First-principles data

| Crystal | Symmetry | Case | Theory | Distance between the Ru-Ru neighbours that the load stretches most (at 0% shear strain) [Å] | Distance between the Ru-Ru neighbours that the load stretches most (at 1.4% shear strain) [Å] | Distance between the Ru-Ru neighbours that the load stretches most (at 3.5% shear strain) [Å] | Distance between the Ru-Ru neighbours that the load stretches most (at 7% shear strain) [Å] |
|---|---|---|---|---|---|---|---|
| Ru | Fm-3m, cubic | shear plane (111), shear direction [11-2], constant isotropic confining pressure 8 GPa, all other stresses relaxed, stress and strain zeroed after pressurization | r2SCAN | 2.656 | 2.672 | 2.697 | 2.741 |